intermetallic Ba₈Sr₆Ir(112̄0) surface [R3̄] (11.4 Å thick film) was studied in mBEEF, where its E_vac − EF equals 2.45 eV.
Within SCAN+rVV10, the (100) facet of beryllium zinc sulfide BeZnS₂ [Pna2₁] (6.2 Å thick film) is found to have an E_vac − E_CBM of 2.93 eV.
Within DFT-LDA, the (110) facet of tantalum iridium silicide TaIrSi [Pnma] (4.9 Å thick film) is found to have a theoretical band-gap energy of 0.00 eV.
intermetallic Sc₂MnRh₃(101̄0) surface [P3̄m1] (11.5 Å thick film) was studied in GGA-PBEsol, where its mean nearest-neighbour (NN) spacing equals 2.596 angstrom, its separation of the film's two opposite outermost atomic planes equals 10.16 angstrom and its closest atom–atom distance equals 2.447 angstrom.
A sheet of CdCl2-type CdBr2 [R-3m] (5 layers) was studied in DFT-LDA, where its ionisation energy equals 7.35 eV.
Within GGA-PBEsol, a substitutional oxygen impurity at the fluorine site in strontium molybdenum fluoride SrMoF₆ [R3̄] (with 4.17% oxygen) is found to have a spin polarization ratio near the Fermi energy of 99.95 %, a total spin magnetic moment of the cell of 7 μB and a largest atomic spin magnetic moment of 1.234 μB.
intermetallic Co₂PdNi₄(112̄0) surface [R3̄m] (6.3 Å thick film) was studied in r2SCAN+rVV10 (remark: doubtful: it includes the strain energy of another functional's geometry), where its surface formation energy equals 2.44 J/m2.
Within GGA-PBEsol, intermetallic Ca₂Ir₂In [P4/mbm] is found to have an elastic constant C33 of 131.9 GPa, an elastic constant C44 of 35.02 GPa, a VRH Poisson's ratio of 0.312, an aggregate compressional wave velocity VP of 3.977 km/s, a transverse wave speed cT in a polycrystalline solid of 2.077 km/s and a Debye temperature (elastic) of 249.4 K.
Within HSEsol, intermetallic Pt₄NiAu [P4/mmm] (remark: doubtful) is found to have a spin polarization ratio near the Fermi energy of -20.61 %.
Within GGA-PBEsol, intermetallic Ba₂Sr₃Ca [Amm2] is found to have a VRH shear modulus G of 5.86 GPa, a Hill Young's modulus EH of 14.98 GPa, a highest zone-center phonon frequency of the computed cell of 106.3 cm⁻¹, a Ba₅Ca–Sr₅Ca mixing energy (P6̄2m endmembers as reference) of 6.313 meV/atom, a VRH Poisson's ratio of 0.278 and an aggregate compressional wave velocity VP of 2.491 km/s.
K₂PtTeSe [C2/m] was studied in GGA-PBEsol, where its direction-averaged hole mass mh (harmonic mean) equals 1.390 m_e and its K₂PtTe₂–K₂PtSe₂ mixing energy (Immm endmembers as reference) equals 14.34 meV/atom.
Within GGA-PBEsol, a substitutional tungsten impurity at the aluminum site in intermetallic FeAl [Pm3̄m] (1 in every 16 substituted) is found to have a ΔE_sub of -0.25 eV.
Zr4N4At3I [Fmm2] was studied in r2SCAN+D3(BJ), where its cell volume per atom equals 25.1 Å3/atom.
Within r²SCAN, the palladium platinum nickel germanide PdPtNi₂Ge₂ [P4mm] is found to have an electronic DOS in a window of about ±0.4 eV centered on the Fermi energy of 0.232 states/eV per atom.
Within BLYP, NbSn5 [Pmma] is found to have an electronic DOS in a window of about ±0.4 eV centered on the Fermi energy of 0.479 states/eV per atom.
Within GGA-PBEsol, a neutral nickel vacancy defect in intermetallic Pd₂NiZn [P4/mmm] (calculated in a cell of 32 atoms) is found to have a mean radial shift ⟨Δr⟩ of the defect's first neighbours (negative if inward) of -0.054 angstrom and a greatest distance moved by any host atom of 0.078 angstrom.
Within PET-OMat-S (machine-learned potential), intermetallic ReMoAu₁₀ [Imm2] is found to have a B0 of 154 GPa.
intermetallic Ca₂Mg₃Ag(101̄0) surface [P6₃/mmc] (10.5 Å thick film) was studied in HSE, where its electronic DOS in a window of about ±0.2 eV centered on the Fermi energy equals 0.621 states/eV per atom.
The (010) facet of copper cadmium aluminum sulfide CuCdAlS₃ [Cm] (7.6 Å thick film) was studied in HISS, where its theoretical band-gap energy equals 3.26 eV.
Within LAK, the (110) surface of Hg2SeTe [Pmn21] (12.0 Å film) is found to have a theoretical direct gap Eg,dir of 1.453 eV.
A substitutional beryllium impurity at the magnesium site in spinel Mg₂GeO₄ (1 in every 8 substituted) was studied in r²SCAN, where its ΔE_sub equals 1.59 eV.
intermetallic Pt₂Ni₃Cu [P4/mmm] was studied in EAM (force field), where its elastic constant C44 equals 90.31 GPa, its VRH Poisson's ratio equals 0.356, its aggregate compressional wave velocity VP equals 4.182 km/s, its transverse wave speed cT in a polycrystalline solid equals 1.978 km/s and its Debye temperature (elastic) equals 288.6 K.
Within r2SCAN+SOC, a substitutional silver impurity at the copper site (site 3 of 3) in intermetallic PdCu₆ [R3̄m] (1 in every 24 substituted) is found to have an electronic DOS in a window of about ±0.4 eV centered on the Fermi energy of 0.289 states/eV per atom.
Within r²SCAN, a neutral gallium-on-arsenic antisite (site 1 of 3) in GaAl₅As₄Sb₂ [P2] (calculated in a cell of 24 atoms) is found to have a mean radial shift ⟨Δr⟩ of the defect's first neighbours (negative if inward) of 0.027 angstrom and a greatest distance moved by any host atom of 0.132 angstrom.